DFT results

PBEsol ΔSCF on r2SCAN+rVV10 geometries gives a surface Zr atom (bonded to 3 F and 4 O; 2.7 Å below the surface's top heavy atom; one of 3 alike) of fluorinated monoclinic ZrO2(-111), with 18.0 F per nm² (remark: its lab check passed, but had no case like this; the surface is metastable, as it has a lower form; less sure for a transition metal in a compound) an E_B(Zr 3d5/2) − E_B(substrate Zr 3d5/2) of 0.71 eV.